DFT results

formula	system	theory	remark	result
the reaction SiHF3* → SiF3* + H* on Si-terminated tetragonal MoSi2(112)	-	harmonic transition-state theory on r2SCAN+rVV10//rev-vdW-DF2	the same calculation in rev-vdW-DF2 missed its lab check on barriers	log10 of the forward rate coefficient in s⁻¹ at 200 °C 4.6; log10 of the forward rate coefficient in s⁻¹ at 300 °C 5.8; log10 of the forward rate coefficient in s⁻¹ at 400 °C 6.6; log10 of the reverse rate constant in s⁻¹ at 300 °C, per site at unit coverages -3.4; log10 of the reaction probability per incident gas molecule at 300 °C -7.3
reaction Ru(tmm)(CO)3* → Ru(tmm)(CO)2* + CO* on Ru(0001) precovered with 5.0 O per nm²	1.59 nm² cell, tmm: trimethylenemethane	harmonic transition-state theory on RPBE//rev-vdW-DF2	may be too fast, as any rise to the separated fragments isn't counted	log10 of the forward rate coefficient in s⁻¹ at 200 °C 12.7; log10 of the forward rate coefficient in s⁻¹ at 300 °C 12.8; log10 of the forward rate coefficient in s⁻¹ at 400 °C 12.8; log10 of the reactive sticking probability at 300 °C, assuming no blocking by the layer -5.2
bimolecular surface reaction of Al(CH3)2 and RhCl3 adsorbates to Al(CH3)2Cl and RhCl2 adsorbates on the (111) face of rhodium	-	harmonic transition-state theory on r2SCAN+rVV10//rev-vdW-DF2	the same calculation in rev-vdW-DF2 missed its lab check on barriers; close to its periodic image, so may depend on the cell's size; only an estimate, as no saddle converged; the slab's lower magnetic state isn't used	log10 of the forward rate constant in s⁻¹ at 200 °C, per site at unit coverages 11.9; log10 of the forward rate constant in s⁻¹ at 300 °C, per site at unit coverages 11.8; log10 of the forward rate constant in s⁻¹ at 400 °C, per site at unit coverages 11.8; log10 of the reverse rate constant in s⁻¹ at 300 °C, per site at unit coverages 11.4
MoOCl4* → MoCl4* + O* on Mo(110) already carrying 5.3 × 10¹⁴ NH/cm²	1.12 nm² cell	harmonic transition-state theory on r2SCAN+rVV10//rev-vdW-DF2	the same calculation in rev-vdW-DF2 missed its lab check on clean surfaces' barriers; the layer rearranges into a higher form than its reference, and a lower one may exist; a pose with a barely broken bond is lower; an adsorbed state may be short-lived; it may split as it lands; may be too fast, as any rise to the separated fragments isn't counted	log10 of the forward rate coefficient in s⁻¹ at 200 °C 11.3; log10 of the forward rate coefficient in s⁻¹ at 300 °C 11.5; log10 of the forward rate coefficient in s⁻¹ at 400 °C 11.6
elementary step AlH(CH3)2Cl* → Al(CH3)2Cl* + H* at the Al/Sc-terminated (111) surface of Al3Sc	-	harmonic transition-state theory on r2SCAN+rVV10//rev-vdW-DF2	the same calculation in rev-vdW-DF2 missed its lab check on barriers	log10 of the forward rate coefficient in s⁻¹ at 200 °C 11.5; log10 of the forward rate coefficient in s⁻¹ at 300 °C 11.7; log10 of the forward rate coefficient in s⁻¹ at 400 °C 11.8; log10 of the reverse rate constant in s⁻¹ at 300 °C, per site at unit coverages 9.4
elementary step CHNH2* → CHNH* + H* at the Al/Ir-terminated (110) surface of IrAl	-	harmonic transition-state theory on r2SCAN+rVV10//rev-vdW-DF2	the same calculation in rev-vdW-DF2 missed its lab check on barriers	log10 of the forward rate coefficient in s⁻¹ at 200 °C 4.1; log10 of the forward rate coefficient in s⁻¹ at 300 °C 5.5; log10 of the forward rate coefficient in s⁻¹ at 400 °C 6.6; log10 of the reverse rate constant in s⁻¹ at 300 °C, per site at unit coverages 1.6
N(CH3)3* → CH3N(CH2)CH3* + H* on Ir(111)	-	harmonic transition-state theory on optB88-vdW//rev-vdW-DF2	the same calculation in rev-vdW-DF2 missed its lab check on barriers	log10 of the forward rate coefficient in s⁻¹ at 200 °C 4.7; log10 of the forward rate coefficient in s⁻¹ at 300 °C 6.1; log10 of the forward rate coefficient in s⁻¹ at 400 °C 7.1; log10 of the reverse rate constant in s⁻¹ at 300 °C, per site at unit coverages 3.3; log10 of the reaction probability per incident gas molecule at 300 °C -0.1
elementary step Ta(NH)Cl3* → Ta(HCl)NCl2* on the N termination of ε-TaN(10-11)	-	harmonic transition-state theory on rev-vdW-DF2	this method missed its lab check on barriers; no saddle, and the path may rise further	log10 of the forward rate coefficient in s⁻¹ at 200 °C -3.9; log10 of the forward rate coefficient in s⁻¹ at 300 °C -0.8; log10 of the forward rate coefficient in s⁻¹ at 400 °C 1.4; log10(k_rev/s⁻¹) at 300 °C 10.9
Al(N(CH3)2)Cl2* → AlCl2* + N(CH3)2* on the Al-terminated RuAl(100) surface	-	harmonic transition-state theory on rev-vdW-DF2	this method missed its lab check on barriers	log10 of the forward rate coefficient in s⁻¹ at 200 °C 0.1; log10 of the forward rate coefficient in s⁻¹ at 300 °C 2.5; log10 of the forward rate coefficient in s⁻¹ at 400 °C 4.2; log10 of the reverse rate constant in s⁻¹ at 300 °C, per site at unit coverages 11.5; log10 of the reaction probability per incident gas molecule at 300 °C 0.0
the reaction Rh(C2H5)(CO)2* → Rh(C2H4)(CO)2* + H* on Al/Rh-terminated RhAl(110)	-	harmonic transition-state theory on rev-vdW-DF2	this method missed its lab check on barriers; the barrier may be too low, as DFT didn't follow the whole path	log10 of the forward rate coefficient in s⁻¹ at 200 °C 9.6; log10 of the forward rate coefficient in s⁻¹ at 300 °C 10.1; log10 of the forward rate coefficient in s⁻¹ at 400 °C 10.5; log10 of the reverse rate constant in s⁻¹ at 300 °C, per site at unit coverages 4.2
reaction acac* → CH3C(O)CHC(CH2)O* + H* on Si-terminated IrSi(011) (axes b < a < c)	acac: acetylacetonate	harmonic transition-state theory on RPBE//rev-vdW-DF2	-	log10 of the forward rate coefficient in s⁻¹ at 200 °C 12.9; log10 of the forward rate coefficient in s⁻¹ at 300 °C 13.1; log10 of the forward rate coefficient in s⁻¹ at 400 °C 13.1; log10 of the reverse rate constant in s⁻¹ at 300 °C, per site at unit coverages 11.3
CH3CCH2* → CH2CCH2* + H* on Cu(111)	-	harmonic transition-state theory on rev-vdW-DF2	this method missed its lab check on barriers	log10 of the forward rate coefficient in s⁻¹ at 200 °C 3.4; log10 of the forward rate coefficient in s⁻¹ at 300 °C 5.0; log10 of the forward rate coefficient in s⁻¹ at 400 °C 6.1; log10 of the reverse rate constant in s⁻¹ at 300 °C, per site at unit coverages 8.6
the reaction HCN* → CN* + H* on W(110)	-	harmonic transition-state theory on r2SCAN+rVV10//rev-vdW-DF2	the same calculation in rev-vdW-DF2 missed its lab check on barriers	log10 of the forward rate coefficient in s⁻¹ at 200 °C 1.5; log10 of the forward rate coefficient in s⁻¹ at 300 °C 3.6; log10 of the forward rate coefficient in s⁻¹ at 400 °C 5.1; log10 of the reverse rate constant in s⁻¹ at 300 °C, per site at unit coverages 1.3; log10 of the reaction probability per incident gas molecule at 300 °C 0.0
reaction cyclo[CCHCHCHCHCH]* → CHCHCHCHCHC* on Si-terminated C49-TiSi2(021) (axes a < c < b)	-	harmonic transition-state theory on r2SCAN+rVV10//rev-vdW-DF2	the same calculation in rev-vdW-DF2 missed its lab check on barriers	log10 of the forward rate coefficient in s⁻¹ at 200 °C 0.2; log10 of the forward rate coefficient in s⁻¹ at 300 °C 2.2; log10 of the forward rate coefficient in s⁻¹ at 400 °C 3.7; log10(k_rev/s⁻¹) at 300 °C 4.5
the reaction cyclo[CH(Si)CHCHCHCH]* → (Cp)* + Si* on Sc/Si-terminated ScSi(010) (axes c < a < b)	-	harmonic transition-state theory on r2SCAN+rVV10//rev-vdW-DF2	the same calculation in rev-vdW-DF2 missed its lab check on barriers; the saddle has no imaginary mode on a rigid slab	log10 of the forward rate coefficient in s⁻¹ at 200 °C 9.9; log10 of the forward rate coefficient in s⁻¹ at 300 °C 10.3; log10 of the forward rate coefficient in s⁻¹ at 400 °C 10.6
the reaction CHNH2* → CHNH* + H* on Al-terminated Al3Ti(110)	-	harmonic transition-state theory on RPBE//rev-vdW-DF2	-	log10 of the forward rate coefficient in s⁻¹ at 200 °C 3.0; log10 of the forward rate coefficient in s⁻¹ at 300 °C 4.7; log10 of the forward rate coefficient in s⁻¹ at 400 °C 5.9; log10 of the reverse rate constant in s⁻¹ at 300 °C, per site at unit coverages 3.2